First-principles data

r2SCAN meta-GGA run on wurtzite GaN (P63mc), B on N's site, charge +4, B relaxed off the site, like an interstitial beside a vacancy (remark: rough, as a distortion around the defect is nearly unstable) finished: on-site force constant of B along the softest direction = 15.7 eV/Å², on-site force constant of B along the intermediate principal axis = 32.3 eV/Å², B self-force constant along the stiffest principal axis = 33.6 eV/Å²
DFT (PBEsol) run on cubic indium oxide, interstitial boron atom (Bᵢ), charge state +3 finished: on-site force constant of B along the softest direction = 23.4 eV/Å², on-site force constant of B along the intermediate principal axis = 28.9 eV/Å², B self-force constant along the stiffest principal axis = 31.4 eV/Å²
HSE06 hybrid DFT run on B1 magnesium oxide, interstitial boron atom (Bᵢ), charge state +3 finished: on-site IFC of B (isotropic) = 33.0 eV/Å²
HSE06 hybrid DFT run on zinc-blende GaP (F-43m), B on Ga's site, neutral finished: on-site IFC of B (isotropic) = 11.7 eV/Å²
DFT (PBEsol) run on cubic gallium antimonide, boron incorporated on the antimony sublattice (B_Sb), charge state -2 (remark: the host's gap nearly or wholly closes in this functional) finished: on-site IFC of B (isotropic) = 11.3 eV/Å²
r2SCAN meta-GGA run on beta-silicon carbide, interstitial boron atom (Bᵢ), charge state +1 finished: on-site force constant of B along the softest direction = 9.6 eV/Å², on-site force constant of B along the intermediate principal axis = 22.5 eV/Å², B self-force constant along the stiffest principal axis = 22.5 eV/Å²
HSE06 hybrid DFT run on diamond cubic silicon (Fd3̄m), interstitial boron atom (Bᵢ), charge state +1 (remark: from a small supercell, whose images affect the defect strongly) finished: on-site force constant of B along the softest direction = 7.0 eV/Å², on-site force constant of B along the intermediate principal axis = 7.0 eV/Å², B self-force constant along the stiffest principal axis = 19.3 eV/Å²
DFT (PBEsol) run on zincblende indium arsenide (F4̄3m), boron incorporated on the arsenic sublattice (B_As), charge state -2 (remark: the host's gap nearly or wholly closes in this functional) finished: on-site IFC of B (isotropic) = 11.0 eV/Å²